DFT results

Calculations on Cu2MgSiS2TeSe (P1) with DFT-HSE06 yield a calculated band gap of 2.14 eV.
Calculations on FeK2GeTe4 (I-42m) (uniaxially strained by +1% along [001], zero transverse strain) with mTASK yield a magnetic moment of 0.50 μ_B/atom.